DFT results

Formula & Symmetry & Case & Method & Result \\
\hline
Sc3NiC4 & Immm & (100) surface, 6.8 Å film & r2SCAN & avg. NN distance rNN 1.821 Å; film thickness t from the outermost nuclear positions 5.253 Å; shortest interatomic distance d_min 1.338 Å \\
CdMgHg8Se8Te2 & #5 & - & PET-MAD-S 1.6+D3(BJ) (machine-learned potential) & transverse acoustic velocity vT in polycrystalline form 1.299 km s⁻¹; elastic Debye temperature θD 140.5 K \\